a-SiOxNy (O:N = 72:28)
functional: r²SCAN with HSE06's shift
remark: a learned potential made the glass
calculated Tauc gap: 5.53 eV
refractive index at 633 nm: 1.642

non-crystalline silicon aluminum yttrium oxide (Si0.57Al0.27Y0.16O1.785)
functional: r²SCAN with HSE06's shift
remark: a learned potential made the glass
calculated Tauc gap: 6.45 eV
refractive index at 633 nm: 1.609

amorphous Al65Si35 oxynitride with 44% N
functional: r²SCAN with HSE06's shift
remark: a learned potential made the glass
calculated Tauc gap: 4.81 eV
refractive index at 633 nm: 1.831

non-crystalline zirconium titanium bismuth hafnium oxide (Zr0.45Ti0.3Bi0.2Hf0.05O1.9)
functional: r²SCAN with HSE06's shift
remark: a learned potential made the glass
calculated Tauc gap: 3.89 eV
refractive index at 633 nm: 2.311

amorphous Ti85Nb15 oxide
functional: r²SCAN with HSE06's shift
remark: a learned potential made the glass
calculated Tauc gap: 3.98 eV
refractive index at 633 nm: 2.413

non-crystalline Ge-S-Te (38 at.% S and 14 at.% Te, balance Ge)
functional: r²SCAN with HSE06's shift
remark: a learned potential made the glass; this method failed a lab check: Tauc gap, between like materials
calculated Tauc gap: 0.800 eV

non-crystalline tantalum bismuth aluminum oxide (Ta0.55Bi0.31Al0.14O2.05)
functional: r²SCAN with HSE06's shift
remark: a learned potential made the glass
calculated Tauc gap: 4.31 eV
refractive index at 633 nm: 2.122

non-crystalline tantalum lanthanum hafnium oxide (Ta0.51La0.38Hf0.11O2.065)
functional: r²SCAN with HSE06's shift
remark: a learned potential made the glass
calculated Tauc gap: 4.99 eV
refractive index at 633 nm: 2.066

non-crystalline As-Te-Sb-Se (30 at.% Te, 20 at.% Sb and 7 at.% Se, balance As)
functional: r²SCAN with HSE06's shift
remark: a learned potential made the glass; this method failed a lab check: Tauc gap, between like materials
calculated Tauc gap: 0.674 eV

non-crystalline Si23.9Al8.3B3.8Y1.9O48.4N13.7
functional: r²SCAN with HSE06's shift
remark: a learned potential made the glass
calculated Tauc gap: 5.50 eV
refractive index at 633 nm: 1.641

non-crystalline silicon potassium boron sodium oxide (Si0.5K0.3B0.13Na0.07O1.38)
functional: r²SCAN with HSE06's shift
remark: a learned potential made the glass
calculated Tauc gap: 5.98 eV
refractive index at 633 nm: 1.479

non-crystalline Se-Ge-Sn (36 at.% Ge and 9 at.% Sn, balance Se)
functional: r²SCAN with HSE06's shift
remark: a learned potential made the glass; this method failed a lab check: Tauc gap, between like materials
calculated Tauc gap: 1.06 eV